{"compound": "WFe3", "space_group": "Pm-3m", "method": "MACE-MPA-0 (machine-learned potential)", "lowest optical phonon at the zone centre (negative if imaginary) [cm⁻¹]": 124.2}